formula; case; functional; remark; result
gaseous HfF4(OH2); name: aquatetrafluorohafnium; ωB97X-D3(BJ); -; "zero-point energy 0.896 eV; lowest harmonic frequency 86 cm-1; highest normal-mode frequency (harmonic) 3918 cm-1"
gaseous GeMe2(vinyl)⁺; singlet, cation of: dimethyl(vinyl)germanium; ωB97X-D3(BJ); -; zero-point energy 3.158 eV
gaseous n-C4F9⁻; singlet, anion of: nonafluorobutyl radical; ωB97X-D3(BJ); -; zero-point energy 1.297 eV
gaseous SiHFI2⁻; doublet, anion of: fluorodiiodosilane; ωB97X-D3(BJ); -; "zero-point energy 0.329 eV; lowest harmonic frequency 76 cm-1; highest normal-mode frequency (harmonic) 2145 cm-1"
gaseous BCl3(py)⁻; doublet, anion of: trichloro(pyridine)boron; ωB97X-D3(BJ); -; zero-point energy 2.630 eV
gaseous ZnEt(OSiH3)⁺; doublet, cation of: ethyl(siloxo)zinc; ωB97X-D3(BJ); -; zero-point energy 2.481 eV
gaseous AsS2; name: arsenic disulfide; ωB97X-D3(BJ); -; zero-point energy 0.077 eV
gaseous SiMeCl3⁻; doublet, anion of: trichloro(methyl)silane; ωB97X-D3(BJ); -; "zero-point energy 1.113 eV; lowest harmonic frequency 100 cm-1; highest normal-mode frequency (harmonic) 3161 cm-1"
gaseous SnMe3(acac)⁻; doublet, anion of: (acetylacetonato)trimethyltin; ωB97X-D3(BJ); -; zero-point energy 5.909 eV
gaseous Te(OEt)2⁻; doublet, anion of: diethoxotellurium; ωB97X-D3(BJ); -; zero-point energy 3.755 eV
gaseous HfCl3(NHMe)⁺; doublet, cation of: trichloro(methylamido)hafnium; ωB97X-D3(BJ); -; zero-point energy 1.521 eV
gaseous TaH2F3; name: trifluorodihydridotantalum; ωB97X-D3(BJ); -; "zero-point energy 0.589 eV; lowest harmonic frequency 136 cm-1; highest normal-mode frequency (harmonic) 1981 cm-1"
gaseous B(SiH3)3; name: tris(silyl)borane; ωB97X-D3(BJ); -; zero-point energy 2.134 eV
gaseous WF6(PMe3)⁺; doublet, in loosely held pieces, cation of: hexafluoro(trimethylphosphine)tungsten; ωB97X-D3(BJ); -; zero-point energy 3.526 eV
gaseous PCl2(NHtBu)⁻; doublet, in loosely held pieces, anion of: (tert-butylamino)dichlorophosphine; ωB97X-D3(BJ); -; zero-point energy 3.849 eV
gaseous Mo(iPrCp)2H2⁻; doublet, anion of: dihydridobis(isopropylcyclopentadienyl)molybdenum; ωB97X-D3(BJ); the ion is at best metastable; zero-point energy 9.555 eV
gaseous InO2⁺; singlet, cation of: indium dioxide; ωB97X-D3(BJ); a ground state's spin is unsure; zero-point energy 0.101 eV
gaseous Zr(NH2)3(NMe2)⁺; doublet, cation of: triamido(dimethylamido)zirconium; ωB97X-D3(BJ); -; zero-point energy 4.210 eV
gaseous SiFBr2I; name: dibromofluoroiodosilane; ωB97X-D3(BJ); -; "zero-point energy 0.188 eV; lowest harmonic frequency 89 cm-1; highest normal-mode frequency (harmonic) 923 cm-1"
gaseous Sb(OMe)2⁻; singlet, anion of: dimethoxoantimony; ωB97X-D3(BJ); -; zero-point energy 2.231 eV
gaseous TeMe(SMe); name: (methanethiolato)(methyl)tellurium; ωB97X-D3(BJ); -; zero-point energy 2.078 eV
gaseous Rh(CO)(PH3); name: carbonyl(phosphine)rhodium; ωB97X-D3(BJ); -; "zero-point energy 0.948 eV; lowest harmonic frequency 45 cm-1; highest normal-mode frequency (harmonic) 2494 cm-1"
gaseous SnMe3(dmae); name: (2-dimethylaminoethoxo)trimethyltin; ωB97X-D3(BJ); -; zero-point energy 6.929 eV
gaseous AlCl2(PH3)⁺; singlet, cation of: dichloro(phosphine)aluminium; ωB97X-D3(BJ); -; "zero-point energy 0.854 eV; lowest harmonic frequency 36 cm-1; highest normal-mode frequency (harmonic) 2565 cm-1"